rhombohedral BTO, (0001) in-plane biaxial strain of +1.2% by GLLB-SC → reciprocal of the direction-averaged inverse hole effective mass 1.617 m_e
Al2PAs (P3m1), +2.4% shear strain between [1-100] and [0001] by LDA → reciprocal of the direction-averaged inverse hole effective mass 0.332 m_e, strain energy per atom 1.363 meV/atom, τ_shear 0.859 GPa
TiSi2C3 (P3m1), -1.5% biaxial strain in the (0001) plane by PBEsol (remark: doubtful) → reciprocal of the direction-averaged inverse hole effective mass 0.837 m_e
monoclinic SnSi3O8 (#5) by PBE → reciprocal of the direction-averaged inverse hole effective mass 3.135 m_e
trigonal tin carbide (SnC) (#156) by PBE → reciprocal of the direction-averaged inverse hole effective mass 0.172 m_e
platinum diselenide (PtSe2), 2D sheet, uniaxial strain of +0.5% in the sheet plane, transverse to the shortest primitive vector by LAK → reciprocal of the direction-averaged inverse hole effective mass 2.751 m_e, strain energy per atom 0.228 meV/atom, uniaxial membrane stress (negative in compression) 0.378 N/m
molybdenum ditelluride (MoTe2), 2D sheet, -1% equibiaxial in-plane strain by PBE → reciprocal of the direction-averaged inverse hole effective mass 0.701 m_e, strain energy per atom 2.520 meV/atom, average in-plane stress σ_2D (+ tensile, − compressive) -1.052 N/m
rhombohedral scandium gallium oxide ScGaO3 (#155) by LDA (remark: doubtful) → reciprocal of the direction-averaged inverse hole effective mass 1.411 m_e